We ran transition-state theory on r²SCAN+rVV10 on the reaction Si-O + H2 → Si-H + H-O of one molecule with one Si-O bond in amorphous SiOₓ with x = 1.5 (modelled as Si44O66) (at one 1.65 Å bond picked for a low product, with the attacked Si bonded to 2 O and 2 Si, and the leaving O to 2 Si at an angle of 153° to the bond) (remark: not checked against measurements; the glass is a bond-switching model; no tunnelling or back reaction) and found that its log10 of the prefactor in s⁻¹ (including the zero-point term, 25 °C) is 12.3, its log10 of the rate constant in s⁻¹ (once the molecule is beside the bond, 400 °C) is -3.0, its log10 of the rate per bond in s⁻¹ (in equilibrium with the gas at 1 bar, 400 °C) is -9.0, its log10 of the prefactor in s⁻¹ (including the zero-point term, 400 °C) is 11.9, its log10 of the rate constant in s⁻¹ (once the molecule is beside the bond, 900 °C) is 3.2 and its log10 of the rate per bond in s⁻¹ (in equilibrium with the gas at 1 bar, 900 °C) is -2.3.

We ran transition-state theory on r²SCAN+rVV10 on the reaction Si-C + H2S → Si-SH + H-C of one molecule with one Si-C bond in H-free amorphous silicon oxycarbide with 9 at.% C (Si₄₂C₁₀O₆₄ model) (for a representative 1.93 Å bond between the Si under attack (bound to 2 O, 2 C) and the leaving-group C (bound to 4 Si, at 108°, 111° and 127° to the bond)) (remark: not checked against measurements; the glass is a bond-switching model; rough, as the saddle's unstable mode wasn't resolved; no tunnelling or back reaction) and found that its log10 of the prefactor in s⁻¹ (including the zero-point term, 25 °C) is 9.1, its log10 of the rate constant in s⁻¹ (once the molecule is beside the bond, 400 °C) is -15.9, its log10 of the rate per bond in s⁻¹ (in equilibrium with the gas at 1 bar, 400 °C) is -19.3, its log10 of the prefactor in s⁻¹ (including the zero-point term, 400 °C) is 9.6, its log10 of the rate constant in s⁻¹ (once the molecule is beside the bond, 900 °C) is -5.0 and its log10 of the rate per bond in s⁻¹ (in equilibrium with the gas at 1 bar, 900 °C) is -9.3.

We ran transition-state theory on r²SCAN+rVV10 on the reaction Zn-O + H2 → Zn-H + H-O of one molecule with one Zn-O bond in ZnSnO₃ with an amorphous structure (at a representative 2.06 Å Zn–O bond, with the attacked Zn coordinated by 5 O, and the leaving O by 2 Sn and 2 Zn at 104°, 109° and 110° to that bond) (remark: not checked against measurements; a learned potential made the glass; reducing the cations instead may be far more favourable; the attacked bond doesn't fully break; a higher saddle may lie on the way; no tunnelling or back reaction) and found that its log10 of the prefactor in s⁻¹ (including the zero-point term, 25 °C) is 14.0, its log10 of the prefactor in s⁻¹ (including the zero-point term, 400 °C) is 13.2 and its log10 of the prefactor in s⁻¹ (including the zero-point term, 900 °C) is 12.8.

We ran transition-state theory on r²SCAN+rVV10 on the reaction Si-H + CH3OH → Si-OCH3 + H2 of one molecule with one Si-H bond in amorphous H₁₂Si₁₀₈ (a-Si:H, 10 at.% H) (single Si–H bond (1.5 Å) chosen for a low TS energy, attacked Si with neighbours H at 1.50, Si at 2.35, Si at 2.45, Si at 2.49 Å, leaving H with 1 Si neighbours) (remark: not checked against measurements; a learned potential made the glass; other bonds change too; no tunnelling or back reaction) and found that its log10 of the prefactor in s⁻¹ (including the zero-point term, 25 °C) is 12.8, its log10 of the rate constant in s⁻¹ (once the molecule is beside the bond, 400 °C) is -0.5, its log10 of the prefactor in s⁻¹ (including the zero-point term, 400 °C) is 12.1, its log10 of the rate constant in s⁻¹ (once the molecule is beside the bond, 900 °C) is 4.7 and its log10 of the prefactor in s⁻¹ (including the zero-point term, 900 °C) is 11.9.

When the reaction Si-O + H2S → Si-SH + H-O of one molecule with one Si-O bond in 7 at.% F-doped silica glass (SiOF) modeled as Si₃₆F₈O₆₈ (at one Si–O–Si linkage of 128°, 1.63 Å breaking bond selected for a low-energy final state, target Si bonded to 4 O, leaving O to 2 Si) is calculated with transition-state theory on r²SCAN+rVV10 (remark: not checked against measurements; the glass is a bond-switching model; rough, as the saddle's unstable mode wasn't resolved; no tunnelling or back reaction), the log10 of the prefactor in s⁻¹ (including the zero-point term, 25 °C) is 11.1, the log10 of the rate constant in s⁻¹ (once the molecule is beside the bond, 400 °C) is -9.4, the log10 of the rate per bond in s⁻¹ (in equilibrium with the gas at 1 bar, 400 °C) is -17.7, the log10 of the prefactor in s⁻¹ (including the zero-point term, 400 °C) is 11.5, the log10 of the rate constant in s⁻¹ (once the molecule is beside the bond, 900 °C) is -0.4 and the log10 of the rate per bond in s⁻¹ (in equilibrium with the gas at 1 bar, 900 °C) is -8.2.

When the reaction B-O + CH3OH → B-OCH3 + H-O of one molecule with one B-O bond in B/P co-doped amorphous silica (3 B and 2 P per 14 Si, Si₂₈B₆P₄O₇₅ supercell) (one 1.35 Å bond screened for low product energy, nearest neighbours 3 O for the attacked B and 1 B plus 1 Si for the leaving O, whose bond angle is 155°) is calculated with transition-state theory on r²SCAN+rVV10 (remark: not checked against measurements; the glass is a bond-switching model; a higher saddle may lie on the way; no tunnelling or back reaction), the log10 of the prefactor in s⁻¹ (including the zero-point term, 25 °C) is 14.9, the log10 of the rate constant in s⁻¹ (once the molecule is beside the bond, 400 °C) is 2.5, the log10 of the rate per bond in s⁻¹ (in equilibrium with the gas at 1 bar, 400 °C) is -2.6, the log10 of the prefactor in s⁻¹ (including the zero-point term, 400 °C) is 13.9, the log10 of the rate constant in s⁻¹ (once the molecule is beside the bond, 900 °C) is 7.1 and the log10 of the rate per bond in s⁻¹ (in equilibrium with the gas at 1 bar, 900 °C) is 0.0.

We ran transition-state theory on r²SCAN+rVV10 on the reaction Ge-S + H2S → Ge-SH + H-S of one molecule with one Ge-S bond in GeS₂ with an amorphous structure (site selected as typical, Ge–S distance 2.21 Å, first shell of 4 S for the attacked Ge and 2 Ge for the leaving S, Ge–S–Ge = 98°) (remark: not checked against measurements; a learned potential made the glass; no tunnelling or back reaction) and found that its log10 of the prefactor in s⁻¹ (including the zero-point term, 25 °C) is 14.1, its log10 of the rate constant in s⁻¹ (once the molecule is beside the bond, 400 °C) is 5.4, its log10 of the rate per bond in s⁻¹ (in equilibrium with the gas at 1 bar, 400 °C) is -5.2, its log10 of the prefactor in s⁻¹ (including the zero-point term, 400 °C) is 13.2, its log10 of the rate constant in s⁻¹ (once the molecule is beside the bond, 900 °C) is 8.5 and its log10 of the rate per bond in s⁻¹ (in equilibrium with the gas at 1 bar, 900 °C) is -0.6.

We ran transition-state theory on r²SCAN+rVV10 on the reaction Si-O + H2 → Si-H + H-O of one molecule with one Si-O bond in borosilicate glass with a 4:15 molar ratio of boron to silicon (model composition Si₃₀B₈O₇₂) (site selected as typical, Si–O distance 1.63 Å, first shell of 4 O for the attacked Si and 2 Si for the leaving O, Si–O–Si = 126°) (remark: not checked against measurements; the glass is a bond-switching model; no tunnelling or back reaction) and found that its log10 of the prefactor in s⁻¹ (including the zero-point term, 25 °C) is 10.5, its log10 of the rate constant in s⁻¹ (once the molecule is beside the bond, 400 °C) is -9.6, its log10 of the rate per bond in s⁻¹ (in equilibrium with the gas at 1 bar, 400 °C) is -13.6, its log10 of the prefactor in s⁻¹ (including the zero-point term, 400 °C) is 10.5, its log10 of the rate constant in s⁻¹ (once the molecule is beside the bond, 900 °C) is -1.2 and its log10 of the rate per bond in s⁻¹ (in equilibrium with the gas at 1 bar, 900 °C) is -5.0.

We ran transition-state theory on r²SCAN+rVV10 on the reaction Zn-O + CH3OH → Zn-OCH3 + H-O of one molecule with one Zn-O bond in Zn₂SiO₄ with an amorphous structure (site: one bond selected for low TS energy, length: 1.94 Å, attacked Zn neighbours: 4 O, leaving O neighbours: 1 Si + 2 Zn, angles to the bond at O: 91°, 164°) (remark: not checked against measurements; a learned potential made the glass; other bonds change too; includes the molecule's move from another atom, where it may react more easily; rough, as the saddle's unstable mode wasn't resolved; the attacked bond doesn't fully break; no tunnelling or back reaction) and found that its log10 of the prefactor in s⁻¹ (including the zero-point term, 25 °C) is 14.0, its log10 of the prefactor in s⁻¹ (including the zero-point term, 400 °C) is 13.1 and its log10 of the prefactor in s⁻¹ (including the zero-point term, 900 °C) is 12.8.

We ran transition-state theory on r²SCAN+rVV10 on the reaction Si-Si + CH3OH → Si-OCH3 + H-Si of one molecule with one Si-Si bond in hydrogenated amorphous silicon carbide (SiC:H) with 42% H (modelled as Si40C44H60) (at one 2.47 Å bond picked as typical, with the attacked Si bonded to 3 C and 1 Si, and the leaving Si to 3 C and 1 Si at angles of 94°, 119° and 126° to the bond) (remark: not checked against measurements; the glass is a bond-switching model; no tunnelling or back reaction) and found that its log10 of the prefactor in s⁻¹ (including the zero-point term, 25 °C) is 15.2, its log10 of the rate constant in s⁻¹ (once the molecule is beside the bond, 400 °C) is 7.1, its log10 of the rate per bond in s⁻¹ (in equilibrium with the gas at 1 bar, 400 °C) is -18.3, its log10 of the prefactor in s⁻¹ (including the zero-point term, 400 °C) is 13.9, its log10 of the rate constant in s⁻¹ (once the molecule is beside the bond, 900 °C) is 9.6 and its log10 of the rate per bond in s⁻¹ (in equilibrium with the gas at 1 bar, 900 °C) is -9.0.

When the reaction La-O + H2 → La-H + H-O of one molecule with one La-O bond in LaAlO₃ with an amorphous structure (at a representative 2.5 Å La–O bond, with the attacked La coordinated by 8 O, and the leaving O by 1 Al and 3 La at 92°, 98° and 104° to that bond) is calculated with transition-state theory on r²SCAN+rVV10 (remark: not checked against measurements; a learned potential made the glass; other bonds change too; includes the molecule's move from another atom, where it may react more easily; leaves out any barrier to the bond's final parting; no tunnelling or back reaction), the log10 of the prefactor in s⁻¹ (including the zero-point term, 25 °C) is 13.1, the log10 of the prefactor in s⁻¹ (including the zero-point term, 400 °C) is 13.0 and the log10 of the prefactor in s⁻¹ (including the zero-point term, 900 °C) is 12.9.

When the reaction C=C + NH3 → C(NH2)-CH of one molecule with one C=C bond in hydrogenated amorphous carbon (a-C:H) with 36% H (modelled as C96H54) (at one 1.34 Å bond picked as typical, with the attacked C bonded to 1 H and 2 C, and the double bond's other C to 3 C at angles of 117° and 126° to the bond) is calculated with transition-state theory on r²SCAN+rVV10 (remark: not checked against measurements; the glass is a bond-switching model; no tunnelling or back reaction), the log10 of the prefactor in s⁻¹ (including the zero-point term, 900 °C) is 12.7.

We ran transition-state theory on r²SCAN+rVV10 on the reaction B-N + H2S → B-SH + H-N of one molecule with one B-N bond in amorphous sp²-bonded BN (at one 1.41 Å bond picked for a low transition state, with the attacked B bonded to 3 N, and the leaving N to 3 B at angles of 112° and 123° to the bond) (remark: not checked against measurements; the glass is a bond-switching model; other bonds change too; the highest of 2 saddles; rough, as the saddle's unstable mode wasn't resolved; the attacked bond doesn't fully break; no tunnelling or back reaction) and found that its log10 of the prefactor in s⁻¹ (including the zero-point term, 25 °C) is 9.7, its log10 of the rate constant in s⁻¹ (once the molecule is beside the bond, 400 °C) is 4.7, its log10 of the rate per bond in s⁻¹ (in equilibrium with the gas at 1 bar, 400 °C) is 0.8, its log10 of the prefactor in s⁻¹ (including the zero-point term, 400 °C) is 10.3, its log10 of the rate constant in s⁻¹ (once the molecule is beside the bond, 900 °C) is 7.3 and its log10 of the rate per bond in s⁻¹ (in equilibrium with the gas at 1 bar, 900 °C) is 2.3.

When the reaction Si-N + H2 → Si-H + H-N of one molecule with one Si-N bond in Hf₂Si₂O₅N₂ with an amorphous structure (at one 1.68 Å bond picked for a low transition state, with the attacked Si bonded to 2 O and 2 N, and the leaving N to 2 Si and 1 Hf at angles of 121° and 128° to the bond) is calculated with transition-state theory on r²SCAN+rVV10 (remark: not checked against measurements; a learned potential made the glass; other bonds change too; includes the molecule's move from another atom, where it may react more easily; the attacked bond doesn't fully break; no tunnelling or back reaction), the log10 of the prefactor in s⁻¹ (including the zero-point term, 25 °C) is 12.9, the log10 of the prefactor in s⁻¹ (including the zero-point term, 400 °C) is 12.6 and the log10 of the prefactor in s⁻¹ (including the zero-point term, 900 °C) is 12.4.

We ran transition-state theory on r²SCAN+rVV10 on the reaction Si-Si + NH3 → Si-NH2 + H-Si of one molecule with one Si-Si bond in silicon-rich hydrogenated amorphous silicon nitride (SiN:H) with 13% H (modelled as Si52N56H16) (at one 2.6 Å bond picked for a low transition state, with the attacked Si bonded to 2 N and 2 Si, and the leaving Si to 1 N and 3 Si at angles of 109°, 112° and 126° to the bond) (remark: not checked against measurements; the glass is a bond-switching model; a higher saddle may lie on the way; no tunnelling or back reaction) and found that its log10 of the prefactor in s⁻¹ (including the zero-point term, 900 °C) is 13.3.

We ran transition-state theory on r²SCAN+rVV10 on the reaction Si-O + H2 → Si-H + H-O of one molecule with one Si-O bond in ZrSiO₄ with an amorphous structure (site selected as typical, Si–O distance 1.64 Å, first shell of 4 O for the attacked Si and 2 Si for the leaving O, Si–O–Si = 120°) (remark: not checked against measurements; a learned potential made the glass; other bonds change too; the highest of 2 saddles; no tunnelling or back reaction) and found that its log10 of the prefactor in s⁻¹ (including the zero-point term, 25 °C) is 11.2, its log10 of the prefactor in s⁻¹ (including the zero-point term, 400 °C) is 11.1 and its log10 of the prefactor in s⁻¹ (including the zero-point term, 900 °C) is 11.0.

We ran transition-state theory on r²SCAN+rVV10 on the reaction Ge-Ge + HCl → Ge-Cl + H-Ge of one molecule with one Ge-Ge bond in GeSe with an amorphous structure (scissile homonuclear Ge–Ge bond of 2.6 Å, picked for low TS energy, attacked Ge bound to 3 Se and 1 Ge, leaving Ge bound to 2 Se and 1 Ge at angles of 92° and 93° to the bond) (remark: not checked against measurements; a learned potential made the glass; the highest of 2 saddles; the attacked bond doesn't fully break; no tunnelling or back reaction) and found that its log10 of the prefactor in s⁻¹ (including the zero-point term, 900 °C) is 13.1.

We ran transition-state theory on r²SCAN+rVV10 on the reaction B-N + CH3OH → B-OCH3 + H-N of one molecule with one B-N bond in H-containing amorphous SiBCN (8 at.% H, simulated as Si₂₈B₂₄N₅₄C₈H₁₀) (one typical site, d(B–N) = 1.43 Å, attacked B bound to 2 N + 1 C, leaving N to 2 B + 1 Si, ∠(attacked–leaving–neighbor) = 107°, 120°) (remark: not checked against measurements; the glass is a bond-switching model; other bonds change too; the highest of 2 saddles; the H passes by way of another atom; the attacked bond doesn't fully break; no tunnelling or back reaction) and found that its log10 of the prefactor in s⁻¹ (including the zero-point term, 25 °C) is 11.8, its log10 of the prefactor in s⁻¹ (including the zero-point term, 400 °C) is 10.9 and its log10 of the prefactor in s⁻¹ (including the zero-point term, 900 °C) is 10.7.

We ran transition-state theory on r²SCAN+rVV10 on the reaction Si-O + CH3OH → Si-OCH3 + H-O of one molecule with one Si-O bond in H-containing amorphous SiOCN (11 at.% H, simulated as Si₄₀O₄₀N₁₈C₁₀H₁₄) (scission of a representative 1.6 Å bond, with 3 O and 1 C around the attacked silicon and 2 Si subtending 120° at the leaving oxygen) (remark: not checked against measurements; the glass is a bond-switching model; rough, as the saddle's unstable mode wasn't resolved; the attacked bond doesn't fully break; a higher saddle may lie on the way; no tunnelling or back reaction) and found that its log10 of the prefactor in s⁻¹ (including the zero-point term, 900 °C) is 10.7.